First-principles data

crystal	functional	net atomic charge of Ta in the first product by Hirshfeld partitioning [e]	new H-H bond length (product 2) [angstrom]	H–H Mayer bond order (newly formed bond, second product)
the gas-phase abstraction Ta(CH3O)5 + H → Ta(CH3O)4(HCHO) + H2	ωB97X-D3(BJ)	0.88	0.76	1.00